{"formula": "InScYN3", "sg": "P3m1, no. 156", "case": "+2.4% shear strain between [11-20] and [0001]", "xc": "LDA", "remark": "doubtful", "directionally averaged hole effective mass (harmonic mean) [mₑ]": 0.506}
{"formula": "ZrTiPb2O6", "sg": "Pmm2, no. 25", "xc": "r2SCAN", "remark": "doubtful", "directionally averaged hole effective mass (harmonic mean) [mₑ]": 0.590}
{"formula": "Ba2Cs2Cl3Br3", "sg": "Pmm2, no. 25", "xc": "PBEsol", "remark": "doubtful", "directionally averaged hole effective mass (harmonic mean) [mₑ]": 2.207}
{"formula": "CdZnSe2", "sg": "P3m1, no. 156", "case": "+3.6% biaxial strain in the (0001) plane", "xc": "PBE", "directionally averaged hole effective mass (harmonic mean) [mₑ]": 0.194, "strain-induced change in total energy [meV atom⁻¹]": 17.55, "average in-plane stress (tensile positive) [GPa]": 2.891}
{"formula": "Al12P6As3BiSb2", "sg": "P1, no. 1", "xc": "PBEsol", "directionally averaged hole effective mass (harmonic mean) [mₑ]": 0.235}
{"formula": "dipotassium sodium hexafluoroaluminate", "sg": "Fm-3m, no. 225", "case": "+1% biaxial strain in the (111) plane", "xc": "PBE", "remark": "doubtful", "directionally averaged hole effective mass (harmonic mean) [mₑ]": 4.139}
{"formula": "TaLaBa2O6", "sg": "C2/m, no. 12", "case": "+2% biaxial strain in the (001) plane", "xc": "RPBE", "directionally averaged hole effective mass (harmonic mean) [mₑ]": 2.117}
{"formula": "GaInSc2O6", "sg": "R3, no. 146", "xc": "rSCAN", "directionally averaged hole effective mass (harmonic mean) [mₑ]": 1.498}
{"formula": "NaH6TeO6F", "sg": "R3, no. 146", "case": "-1.6% uniaxial strain along [0001]", "xc": "PBE", "remark": "doubtful", "directionally averaged hole effective mass (harmonic mean) [mₑ]": 6.022}
{"formula": "WSnO5", "sg": "Cc, no. 9", "case": "-3% uniaxial strain along [010]", "xc": "AM05", "remark": "doubtful", "directionally averaged hole effective mass (harmonic mean) [mₑ]": 7.956}
{"formula": "NbBiBa2O6", "sg": "I4/m, no. 87", "xc": "r2SCAN", "directionally averaged hole effective mass (harmonic mean) [mₑ]": 0.389}
{"formula": "PtNa2O2", "sg": "Immm, no. 71", "case": "-1.2% biaxial strain in the (001) plane", "xc": "LDA", "directionally averaged hole effective mass (harmonic mean) [mₑ]": 2.288, "strain-induced change in total energy [meV atom⁻¹]": 2.348, "average in-plane stress (tensile positive) [GPa]": -2.450}